Computed values

r2SCAN+rVV10 run on amorphous Ta2O5 with 4.7 OH per 100 Å² of surface, reaction OH* + aniline → NHPh* + H2O, 1.27 nm² supercell (remark: one patch of a glass that a learned potential made; the slab has a lower form) finished: length of the new Ta-N bond in the product = 1.99 Å
r2SCAN run on Ag (space group Fm-3m), Ti on Ag's site at the intrinsic stacking fault on (111) finished: net atomic charge of Ti from Bader analysis, site nearest the fault plane = 1.31 e, nearest-neighbour distance of Ti at the site closest to the fault plane = 2.889 Å, QTAIM charge of Ti at a site remote from the fault = 1.31 e, Ti nearest-neighbour distance far from the fault plane = 2.897 Å, relaxation volume Ω_rel in the bulk-like region distant from the fault = 0.3 Å³
rev-vdW-DF2 run on the reaction Ti(N(CH3)2)2(C2H5)Cl* + H* → Ti(N(CH3)2)2Cl* + C2H6* on Al-terminated Al3Ti(110) finished: d(Ti–C) at the transition state for the bond being cleaved = 2.30 Å, carbon-hydrogen distance in the activated complex (bond being formed) = 1.55 Å, ν‡ (magnitude of the imaginary frequency, fixed slab) = 968 1/cm, total net Bader charge of the adsorbed species in the TS geometry = -1.52 e, zero-point energy correction to the forward activation energy = -0.03 eV
PBEsol on rescaled r2SCAN geometries (VASP) run on GaAs (space group F-43m), Sc on Ga's site at the extrinsic stacking fault on (111), charge 0, relative to its site in the bulk (remark: not checked against measurements) finished: relative defect energy ΔE at a cubic (k) site 1.2 Å from the fault mid-plane towards the anion-polar face = -0.070 eV, relative energy of the site with local hexagonal stacking 2.0 Å from the fault midplane on the cation-face side = -0.061 eV
HSE06 ΔSCF on r2SCAN+rVV10 geometries run on a-HfO2 functionalized with OH at 6.7 groups/nm², Hf atom (bonded to 4 Br, and to 2 O of the surface) of intact adsorbed HfBr4, 0.84 nm⁻² coverage (remark: not checked against measurements; one small patch, and a learned potential made the glass; less sure for a transition metal in a compound) finished: ΔBE(Hf 4f7/2) vs. gas-phase HfBr4 (reference Hf bonded to 4 Br) = -2.22 eV
scalar-relativistic r2SCAN run on an isolated pair of neutral Cr and Ag atoms, lowest electronic state found finished: energy of the HOMO with the atoms 2 Å apart = -3.98 eV, energy of the HOMO with the atoms 2.2 Å apart = -4.11 eV, energy of the HOMO with the atoms 2.4 Å apart = -4.21 eV
scalar-relativistic r2SCAN run on isolated system of one neutral chromium atom and one neutral gold atom, lowest state found, referenced to the free atoms (remark: not checked against measurements) finished: potential energy of interaction with the atoms 1.3 Å apart = 40.98 eV, potential energy of interaction with the atoms 1.4 Å apart = 26.16 eV, potential energy of interaction with the atoms 1.5 Å apart = 16.13 eV, potential energy of interaction with the atoms 1.6 Å apart = 9.572 eV, potential energy of interaction with the atoms 1.8 Å apart = 2.401 eV, potential energy of interaction with the atoms 2 Å apart = -0.699 eV
HSE06 run on Pb2ZrTiO6 (space group R3m), P incorporated on the Ti sublattice (P_Ti) (remark: this method missed its lab check) finished: most positive stable charge state = 1 e, lowest stable charge state = -1 e
DD-PBE0 on r2SCAN geometries run on an extra Ru atom in hydrogenated amorphous silicon carbonitride (SiCN:H) with 21% H, mean over cells' lowest sites (remark: not checked against measurements; the glass is a bond-switching model; the guest binds to a flaw of the glass in some cells; charge or spin leaves the guest in some cells; this method may prefer other sites) finished: charge-state transition level (+/2+) referenced to the VBM = 0.53 eV
ωB97M-V/SMD//B3LYP-D4 with 12 explicit outer waters plus a DLPNO-CCSD(T) correction found without them run on [Zn(H2O)6]²⁺ + H2NSO3⁻ = [Zn(H2NSO3)(H2O)5]⁺ + H2O (aqueous), ligand, in any protonation state: sulfamate (remark: the same calculation in ωB97M-V/SMD missed its lab check; the method's mean absolute error on like measurements is 2.3 log units; a structure keeps a stray imaginary mode) finished: log stability constant (log₁₀ K) at 25 °C = 1.9
detailed balance with unit sticking on r2SCAN+rVV10//rev-vdW-DF2 run on C2H6/TiN(100) with mixed N/Ti termination (remark: the same calculation in rev-vdW-DF2 missed its lab check on binding energies) finished: log10(k_des/s⁻¹) at 200 °C = 11.3, log10(k_des/s⁻¹) at 300 °C = 11.7, log10(k_des/s⁻¹) at 400 °C = 12.0
PBE0-D3(BJ) run on the gas-phase reaction SnMe3(OMe) → SnHMe3 + HCHO (remark: not checked against measurements) finished: molar enthalpy of reaction, Δ_rH_m, at 298 K = 123.1 kJ/mol, reaction entropy ΔS_r (298 K, 1 bar) = 138 J/(mol K)
r2SCAN run on β-Si3N4, vacancy–vacancy complex (V_N–V_Si), at the N site with 3 Si neighbors (average distance 1.73 Å), spin moment 1 μB in the 0 charge state and 0 μB in the -1 charge state, with the -1 charge state in a metastable structure (remark: such values missed their lab check) finished: emission FWHM at 0 K for electron capture in charge state 0 = 0.56 eV, spectral width of the emission at T = 0 K (h⁺ capture, initial q = -1) = 0.46 eV
LAK on r2SCAN geometries run on amorphous phase of In-Ga-Zn-O with 1:2:1 cation stoichiometry, O atom (bonded to 1 In and 2 Ga; 3.31 Å from the defect) at an O vacancy holding one H (charge +1; as H on metal; the missing O was bonded to 1 In, 1 Ga and 1 Zn; nearest metals Ga at 1.7 Å, Zn at 1.9 Å, In at 2.9 Å, Zn at 3.5 Å and Ga at 3.5 Å) (remark: such values missed their lab check; a learned potential made the glass; includes a lasting rearrangement of the glass) finished: electric quadrupole coupling constant C_Q of the O-17 nucleus = 5.13 MHz
LAK on r2SCAN geometries run on In-Ga-O in the amorphous phase (In:Ga at. ratio 1:1), O atom (bonded to 1 In and 2 Ga; to 2 In and 2 Ga without the defect; 1.91 Å from the defect) at an O vacancy (charge +2; the missing O was bonded to 1 In and 2 Ga; nearest metals Ga at 2.3 Å, Ga at 2.3 Å, Ga at 2.6 Å, Ga at 2.8 Å and In at 3.1 Å) (remark: such values missed their lab check; a learned potential made the glass) finished: electric quadrupole coupling constant C_Q of the O-17 nucleus = 4.56 MHz
r2SCAN run on B1-phase Al0.67Sc0.33N with Ti occupying 6.25% of the cation sites and 2.08% of the cation sites vacant for charge compensation, fully relaxed Al28Sc16Ti3N48 supercell, one special quasi-random structure (remark: not checked against measurements) finished: cell length a = 4.233 Å
DD-PBE0 run on a-InGaZnO4 (cooled at 3 K/ps) with interstitial O, at a site where it rests at charge 0 as a peroxide ion, with O bonded to Ga at 1.98 Å, In at 2.39 Å, In at 2.48 Å, and O bonded to Zn at 2.09 Å, Zn at 2.12 Å, Ga at 2.13 Å, Fermi level at the conduction band minimum, against ½O2 (remark: a learned potential made the glass; not checked against measurements, and a related check on crystals missed; a single hole may be bound too weakly; one site in one model) finished: defect formation energy, q = -1 = 0.20 eV
rev-vdW-DF2 run on the reaction CH3C(C)C(C)CHCHCC* → CH2C(C)C(C)CHCHCC* + H* on Ru(0001) (remark: not checked against measurements) finished: ΔE_r (each adsorbed species calculated separately) = -0.12 eV
PBE0-D3(BJ)//ωB97X-D3(BJ) run on gas-phase dissociative ionization e⁻ + BCl2(NEt2) → BCl(NEt2) + Cl⁺ + 2 e⁻ (remark: not checked against measurements) finished: thermochemical threshold E_th(0 K) = 18.07 eV
LDA + Landauer transport run on Co at the Σ5 [001] symmetric tilt grain boundary with (210) boundary plane in fcc Cu, taking the place of copper atoms, 1.17 solute atoms per square nanometre (remark: the same calculation in r2SCAN missed its lab check on pure metals' clean boundaries; the solute hardly binds there; the solute's site lies off the boundary plane; the functionals differ widely on the added resistance; what a magnetic solute adds depends strongly on the functional; may not be converged) finished: RA_↑ = 0.306 fΩ m², RA of the spin-down channel alone = 0.744 fΩ m²
LDA run on sphalerite-structure ZnO:(Li,Ga) with 8.33 at.% Li and 8.33 at.% Ga relative to all cations, fully relaxed Zn40Li4Ga4O48 supercell, one special quasi-random structure (remark: the same calculation in HSE06 missed its lab check) finished: calculated bandgap (counting any defect levels) = 0.81 eV
ωB97X-D3(BJ) run on gaseous PO2Cl⁺, doublet, cation of: chlorodioxophosphorus finished: maximum Hirshfeld net spin (α − β) at any one oxygen centre = 0.82, Hirshfeld spin population on the Cl atom = 0.08
r2SCAN run on amorphous SnO2 (remark: a learned potential made the glass; not checked against measurements) finished: Sn coordination number distribution, CN = 4 = 0 %, Sn coordination number distribution, CN = 5 = 24 %, Sn coordination number distribution, CN = 6 = 71 %, Sn coordination number distribution, CN = 7 = 4 %
r2SCAN + harmonic transition-state theory run on Si•(Si₂Ge) dangling bond near the HfO2/SiO2/Si0.75Ge0.25(001) interface with the Si0.75Ge0.25 held to the Si in-plane lattice, 0.4 Å into the Si0.75Ge0.25 from interface 1, the upper (001) face of Si0.75Ge0.25 against SiO2, total charge +1, reaction: Si-H + H on an anion → bare Si + H2 (remark: one path at one site in one model; only H's modes are counted; no tunnelling; the same calculation in HSE06 missed its lab check) finished: hydrogen/deuterium rate ratio of the back reaction at 125 °C = 2.3, hydrogen/deuterium rate ratio of the back reaction at 400 °C = 2.2